Calculated properties

Calculations on the (100) surface plane of TiPdSi₂ [Pmn2₁] (3.9-Å-thick slab) with DFT (r2SCAN) yield a density of states N(E) averaged over approximately EF ± 0.2 eV of 0.622 states/eV per atom.

With DFT (PBEsol), we obtain for the (101) surface plane of MnFe [P4/mmm] (5.9-Å-thick slab) (remark: doubtful) a density of states N(E) averaged over approximately EF ± 0.2 eV of 2.187 states/eV per atom.